Calculated properties

According to r2SCAN, AuLaLi₂ (Pmmn, No. 59) has an average volume per atom of 22.8 Å3/atom.